Simulation summary

NaF(001)–Mo(110) interface | r2SCAN+rVV10 with HSE06 band edges | Schottky barrier to the conduction band 3.30 eV
P4/nmm PrOBr(001) on I4/mmm Sr4P2O(001) | r2SCAN+rVV10 with HSE06 band edges (remark: 4f levels left out) | valence band offset (PrOBr relative to Sr$_{4}$P$_{2}$O) -3.81 eV | conduction band offset (PrOBr relative to Sr$_{4}$P$_{2}$O) -0.34 eV